Compound & Symmetry & Case & Theory & Remark & Result \\
\hline
Ge3 Rh5 & Pbam, No. 55 & r2SCAN-optimized geometry with lattice parameters c < a < b & HSE & - & Fermi velocity averaged over the Fermi surface 3.31 ×10⁵ m/s \\
Cl-covered Re(0001) (1.0 Cl atoms per nm² on the terrace) & - & etch step *ReCl2 + *Cl → ReCl3(g) (the Re is an adatom, and takes Cl from the terrace), 1.05 nm² surface cell & r2SCAN+rVV10 & not checked against measurements; the open-shell product is less sure & reaction energy including product desorption 6.54 eV; energy change on desorption of the gaseous product 5.49 eV \\
4H-SiC & - & $\mathrm{F_{C}}$-$\mathrm{O_{i}}$, 4H polytype, charge +1, on the C site with 4 Si at 1.89 Å, atom: F with 2 Si at 1.74 to 1.76 Å and 1 O at 2.07 Å, part of the defect & r2SCAN ΔSCF & such values missed their lab check, which had only other elements & F 1s binding energy minus that of fluorine substituting for carbon in charge state +1 -0.05 eV; initial-state contribution to the F 1s core-level shift relative to substitutional F on the C site in charge state +1 -0.38 eV; final-state screening term in ΔE$_B$(F 1s) relative to F_C(q = +1) 0.33 eV \\
CH$_3$C(CH$_2$)NC(CH$_2$)N adsorbed on the Ni/Si-terminated NiSi(111) surface & - & - & optB88-vdW//rev-vdW-DF2 & the same calculation in rev-vdW-DF2 missed its lab check & formation energy referenced to gas-phase CH$_4$, NH$_3$ and H$_2$ 4.09 eV \\
α-cristobalite SiO2(101) with 4.9 single silanols per nm² & - & C atom (in C6H17HfN2O2; bonded to 2 H, N and C; one of 2 alike) of the adsorbed product of the step O-Hf(NEtMe)3* + H2O2 → O-Hf(NEtMe)2(OOH)* + HNEtMe (earlier: Hf(NEtMe)4 binds at O-H and loses NEtMe as HNEtMe), coverage 0.61 per nm² & r2SCAN ΔSCF on r2SCAN+rVV10 geometries & its lab check passed, but had no case like this; the product may have lower forms & binding energy E$_b$ of the carbon 1s level with respect to the vacuum level of the surface without adsorbates (calibrated to one measured line) 290.62 eV \\
β-Si3N4(0001) with 6.0 NH2 and 6.0 NH per nm² & - & band of the umbrella of CH3 bonded to N (mixed with the antisymmetric deformation of CH3 bonded to Si; 2 modes per cell) at the reacting site after the step N-H* + SiMe3(NMe2) → N-SiMe2(NMe2)* + CH4, 1.5 nm² cell & GGA-PBEsol & such values missed their lab check in r2SCAN+rVV10; the product may have lower forms & intensity-weighted average harmonic wavenumber 1381 1/cm \\
bare Ru(0001) & - & reaction [C4H11O3P]* + Ru(chd)(CO)3 → [C4H11O3P]Ru(chd)(CO)2* + CO (Ru(chd)(CO)3 = tricarbonyl(1,3-cyclohexadiene)ruthenium) at a full inhibitor layer of butylphosphonic acid (bound by BuPO3H2 → PC4H10O3* + ½ H2; 5.7 per nm²), 1.57 nm² cell, gas at 10 Pa & transition-state theory on r2SCAN+rVV10 & not checked against measurements; from a constrained structure, not a true saddle; the reference layer relaxed to a lower form; with estimated vibrations & log10 of the rate constant from the adsorbed state in s⁻¹ at 250 °C -66.2 \\
gaseous SnMe3(SiH3)⁻ & - & doublet, anion of: trimethyl(silyl)tin & ωB97X-D3(BJ) & the ion is at best metastable & widest C–Sn–Si angle 154 ° \\
amorphous In-Ga-Zn oxide (In:Ga:Zn = 2:1:3) & - & In atom (neighbours O at 2.08, 2.10, 2.14, 2.19 and 2.20 Å; nearest metal In at 3.13 Å; 2.27 Å from the defect) at an O vacancy (charge +1; the missing O was bonded to 2 In and 1 Zn; nearest metals In at 2.1 Å, In at 2.3 Å, Zn at 2.3 Å, In at 3.0 Å and In at 3.2 Å) & LAK on r2SCAN geometries & a learned potential made the glass; this form is never the stable one in HSE06 & s-projected atomic spin population (PAW sphere) 0.001 electrons; p spin population ρ$_p$ inside the atom's PAW sphere 0.002 electrons; d spin density integrated over the atom's PAW sphere 0.005 electrons \\
the reactant complex of the gas-phase abstraction Zn(C2H5)2 + OH → Zn(C2H4)(C2H5) + H2O & - & doublet & r2SCAN-D4//ωB97X-D3(BJ) & not checked against measurements & H$_{rel}$ (298 K, separated reactants as zero) -189.3 kJ mol⁻¹ \\
fcc Al(111) / Si-terminated fluorite CoSi2(111) junction & - & stacking from bottom to top, 7:4 coincidence cell, strain ≤ 0.3%, close-packed rows rotated by 19° from one crystal to the next & GGA-PBEsol & the same calculation in r2SCAN missed its lab check; an idealized interface & work of adhesion between lower Al and upper CoSi$_2$ 1.99 J/m² \\
amorphous InGaZnO4 of low density (5.24 g/cm³) & - & O atom (neighbours Ga at 1.87 Å (which has 4 O), Zn at 2.02 Å (3 O), In at 2.06 Å (4 O); 2.64 Å from the defect) at an O vacancy holding one H (charge +1; as H on metal; the missing O was bonded to 2 Ga and 1 Zn; nearest metals Ga at 1.7 Å, Zn at 1.8 Å, Ga at 2.8 Å, Zn at 3.4 Å and Ga at 3.7 Å) & r²SCAN & not checked against measurements; a learned potential made the glass; the structure isn't a minimum in HSE06; includes a lasting rearrangement of the glass; without the cell's charged background, about 0.2 eV higher per unit of positive charge; with the core hole its sign may differ & initial-state O 1s core-level shift (CLS) from the mean O binding energy in the defect-free film 1.20 eV; defect-induced initial-state shift in the O 1s binding energy of the same atom 0.57 eV \\
amorphous HfO$_2$ with 6.7 OH/nm² & - & reaction O-H* + Hf(OtBu)4 → O-Hf(OtBu)3* + tBuOH (Hf(OtBu)4 = tetrakis(tert-butoxo)hafnium) at a full inhibitor layer of butylphosphonic acid (bound by BuPO3H2 + OH* → PC4H10O3* + H2O; 3.3 per nm²), 1.19 nm² supercell & r2SCAN+rVV10 & not checked against measurements; from a constrained structure, not a true saddle; one patch of a glass that a learned potential made; other bonds change too & E$_{TS}$ relative to the separated reactants 5.89 eV; TS energy on the inhibited surface relative to that on the uninhibited surface, each at its best site 7.97 eV \\
Ag & Fm$\bar{3}$m, No. 225 & F diffusing interstitially, path: the lowest for long-range travel & r²SCAN & - & activation energy for migration 0.30 eV \\
CaF2 & Fm-3m & vacancy of Ca next to interstitial F, charge -1 & r²SCAN & - & Ca Bader charge averaged over 2 atoms located 3.7 Å from the center of the defect 1.68 e; Ca Bader charge averaged over 4 atoms located 3.8 Å from the center of the defect 1.69 e \\
B1 N1 & P6$_3$/mmc, No. 194 & cleavage fracture on (0001) planes, layered hexagonal structure, cleaved between atomic planes separated by 3.26 Å, each surface terminated by both B and N & r2SCAN+rVV10 & - & longitudinal elastic constant normal to the plane 37 GPa \\